Calculated properties

Crystal  Space group  Method  Mean electron mass [m_e]
monoclinic CuF2  P21/c  DFT-r2SCAN  5.40
CdCrO4  C2/m, monoclinic  DFT-r2SCAN  3.70
Sc6CrO12  R-3  DFT-r2SCAN  5.70
Ba2TbO3Cl  P4/nmm, tetragonal  DFT-r2SCAN  0.78
NaMg2TcN4  Pmn2_1, orthorhombic  DFT-r2SCAN  1.90
NiV2O6  Amm2, orthorhombic  r²SCAN+U  2.90
ScPaVO6  C2, monoclinic  DFT-r2SCAN  17.00
CsNiGaF6  Imma  r²SCAN+U  1.10
Sr2YTaO6  C2/m, monoclinic  DFT-r2SCAN  0.78
Na2Pb(OH)6  R-3, rhombohedral  r²SCAN+rVV10  0.55
K3Mg2HgF9  P-3m1  DFT-r2SCAN  0.89
Li2BaCaP2  P-3m1, trigonal  DFT-r2SCAN  0.53
Rb2Hg3Br8  C2/m, monoclinic  r²SCAN+rVV10  0.57
Cs2Rb3InBr6  C2/m  r²SCAN+rVV10  0.78
RbLi3Np2S6  C2/m, monoclinic  r²SCAN+rVV10  11.00
FrHgPo  Immm, orthorhombic  r²SCAN+rVV10  0.11